Simulation summary

| formula | space group | case | functional | result |
|---|---|---|---|---|
| ordered Mg₀.₅Zn₀.₅SiN₂ | Pc | +1.2% uniaxial strain along [010] | DFT-PBEsol | maximum distance from N to its first-shell neighbors 1.776 Å; strain averaged over the two transverse directions -0.303 % |
| Cr2WMoN4 | Pmm2 | +1.5% biaxial strain in the (001) plane | DFT-PBEsol | maximum distance from N to its first-shell neighbors 2.175 Å; out-of-plane strain normal to (001) -0.719 % |
| boron nitride | Fmm2 | -0.75% biaxial strain in the (010) plane | rev-vdW-DF2 | maximum distance from N to its first-shell neighbors 1.439 Å; out-of-plane strain normal to (010) -0.070 % |
| In2GaAl3N6 | Cm | +0.75% biaxial strain in the (001) plane | DFT-PBEsol | maximum distance from N to its first-shell neighbors 2.164 Å; out-of-plane strain normal to (001) -0.627 % |
| ordered Sn₁.₅GeSi₀.₅N₄ | Pm | +1% biaxial strain in the (001) plane | DFT-r2SCAN | maximum distance from N to its first-shell neighbors 2.098 Å; out-of-plane strain normal to (001) -0.978 % |
| ordered Ga₀.₇₅Al₀.₂₅N | Pmc2₁ | +3% uniaxial strain along [100] | DFT-PBE | maximum distance from N to its first-shell neighbors 1.992 Å; strain averaged over the two transverse directions -0.710 % |
| Sc5AlN6 | C2/m | +0.5% uniaxial strain along [100] | DFT-PBE | maximum distance from N to its first-shell neighbors 2.276 Å; strain averaged over the two transverse directions -0.092 % |
| ordered Hf₁.₅Zr₀.₅N | Amm2 | -0.75% biaxial strain in the (100) plane | DFT-PBE | maximum distance from N to its first-shell neighbors 2.280 Å; out-of-plane strain normal to (100) 0.402 % |
| In2 N4 Sc1 Y1 | Cm | -1% biaxial strain in the (100) plane | DFT-r2SCAN | maximum distance from N to its first-shell neighbors 2.392 Å; out-of-plane strain normal to (100) 0.519 % |
| C1 N7 Ta8 | Pm | -3% uniaxial strain along [100] | DFT-r2SCAN | maximum distance from N to its first-shell neighbors 2.161 Å; strain averaged over the two transverse directions 1.094 % |
| ordered Sc₀.₆₂₅In₀.₃₇₅N | Pmm2 | - | DFT-PBE | maximum distance from N to its first-shell neighbors 2.353 Å |
| ordered ZnSn₀.₅Ge₀.₅N₂ | Pc | +1.5% uniaxial strain along [001] | DFT-PBE | maximum distance from N to its first-shell neighbors 2.139 Å; strain averaged over the two transverse directions -0.382 % |
| C2 N3 Nb3 Ta2 | Amm2 | +3.6% biaxial strain in the (001) plane | DFT-r2SCAN | maximum distance from N to its first-shell neighbors 2.312 Å; out-of-plane strain normal to (001) -1.980 % |
| In3 N8 V3 | Pm | +1.2% biaxial strain in the (001) plane | DFT-PBE | maximum distance from N to its first-shell neighbors 2.296 Å; out-of-plane strain normal to (001) -1.467 % |
| ordered MgGe₀.₅Sn₀.₅N₂ | Pc | +2% biaxial strain in the (001) plane | DFT-PBE | maximum distance from N to its first-shell neighbors 2.200 Å; out-of-plane strain normal to (001) -1.418 % |
| C1 Cr1 N1 Ti1 | Cm | -1.5% biaxial strain in the (001) plane | DFT-PBEsol | maximum distance from N to its first-shell neighbors 2.090 Å; out-of-plane strain normal to (001) 0.912 % |